Simulation summary

Lu(CO₃)(OH) [P2₁2₁2₁, orthorhombic]
functional: r²SCAN
effective electron mass in the b direction: 4.2 m0
electron effective mass m_e* along the c direction: 5.3 m0
electron effective mass m_e* along the a direction: 5.5 m0

Eu2 I5 K1 [P2₁/c, monoclinic]
functional: r²SCAN+rVV10
effective electron mass in the b direction: 1.4 m0
m_e* at 12° from the (100) plane normal: 1.6 m0
effective electron mass at 12° to the c direction: 2.0 m0

Fe1 Li3 Mn2 O6 [C2/m, monoclinic]
functional: r²SCAN+U
effective electron mass in the b direction: 2.0 m0
electron effective mass at 5° from the a axis: 2.6 m0
m_e* at 5° from the ab-plane normal: 21 m0

Al1 B1 Ba1 O4 [Cm, monoclinic]
functional: r²SCAN
effective electron mass at 15° to the c direction: 0.45 m0
m_e* at 15° from the (100) plane normal: 0.55 m0
effective electron mass in the b direction: 0.59 m0